{"formula": "Si", "case": "defect pair of a substitutional Au impurity and interstitial F, charge -1, spin 1/2, about Cs symmetry, nucleus: Si with 4 Si at 2.36 Å, 3.8 Å from the atom with the most spin, mean of 2 alike", "xc": "r²SCAN on HSE06 geometries", "remark": "sensitive to the k-mesh; rough, as it's sensitive to the k-mesh; the isotropic part lacks core polarization", "isotropic part of the ²⁹Si hyperfine tensor [MHz]": -19.4, "A_dip(²⁹Si) (A∥ = A_iso + 2A_dip) [MHz]": -2.30}
{"formula": "4H-SiC", "case": "defect pair of C-site O and C-site O, 4H polytype, charge -1, spin 1/2, on the hexagonal site of C and the hexagonal site of C, about C1 symmetry, nucleus: Si with 3 C at 1.90 to 1.95 Å, 2.98 Å from the atom with the most spin", "xc": "PBEsol on HSE06 geometries", "remark": "the isotropic part lacks core polarization", "isotropic part of the ²⁹Si hyperfine tensor [MHz]": -122, "A_dip(²⁹Si) (A∥ = A_iso + 2A_dip) [MHz]": -10.4}
{"formula": "β-Si3N4", "sg": "P63/m", "case": "Ge on Si's site next to a vacancy of N, charge 0, spin 1/2, on the N site with 3 Si at a mean 1.73 Å, about Cs symmetry, nucleus: Si with 3 N at 1.72 to 1.74 Å, with the most spin", "xc": "r²SCAN on HSE06 geometries", "remark": "the isotropic part lacks core polarization", "isotropic part of the ²⁹Si hyperfine tensor [MHz]": -574, "A_dip(²⁹Si) (A∥ = A_iso + 2A_dip) [MHz]": -36.2}
{"formula": "α-quartz SiO2", "sg": "P3221", "case": "C on O's site next to interstitial F, charge 0, spin 1/2, about C1 symmetry, nucleus: Si with 3 O at 1.61 Å and 1 C at 1.82 Å, 1.82 Å from the atom with the most spin, mean of 2 alike", "xc": "r²SCAN on HSE06 geometries", "remark": "the isotropic part lacks core polarization", "isotropic part of the ²⁹Si hyperfine tensor [MHz]": 52.4, "A_dip(²⁹Si) (A∥ = A_iso + 2A_dip) [MHz]": -2.10}